r²SCAN run on copper in Fm-3m, cubic, unsupported nanowire of diameter 0.92 nm with its axis along [100], made, 21 atoms per unit cell finished: density of states at the Fermi level = 0.385 states/(eV atom)